Computed values

formula; case; method; remark; result
bare W(110) slab; one impact of a neutral 5 eV F atom, θ = 0° from the surface normal, impact parameter b = 0.87 Å (W, top layer) and 0.84 Å (W, depth 2.1 Å), T_slab = 0 K, depth = 0 at the topmost host atom, negative above; r2SCAN molecular dynamics; one trajectory, not a mean; kinetic energy of the substrate at t = 221.1 fs 1.27 eV
pristine (100)-oriented Si0.5Ge0.5 surface with p(2×2)-ordered asymmetric dimers; one impact of a neutral 50 eV Ar atom, incidence angle 0° from the normal, aimed 0.1 Å from the highest Si, line passing an Si (depth 0.9 Å) at 0.10 Å and an Ge (depth 3.1 Å) at 1.97 Å, 0 K, depths below the host's topmost atom, negative if above; r2SCAN molecular dynamics; one trajectory, not a mean; "kinetic energy of the substrate at t = 31.1 fs 39.46 eV; kinetic energy of the substrate at t = 55.5 fs 31.17 eV; kinetic energy of the substrate at t = 109.6 fs 19.36 eV; kinetic energy of the substrate at t = 160.9 fs 14.93 eV; kinetic energy of the substrate at t = 228.9 fs 10.30 eV; kinetic energy of the substrate at t = 288.9 fs 11.21 eV"